Simulation summary

Compound	Space group	Method	Remark	ΔH_mix relative to Al2HfN2 (R-3m) and Y2HfN2 (R-3m) [meV atom⁻¹]
YAlHfN2	C2/m, No. 12	HSEsol	doubtful: it includes the strain energy of another functional's geometry	-55.77